Nb5GeSb2 (space group I4/mcm), (001) surface
functional: r2SCAN+rVV10
specific surface energy: 1.86 J m-2

As2CdZn2 (space group No. 137)
functional: r2SCAN+rVV10
calculated VBM–CBM gap: 0.45 eV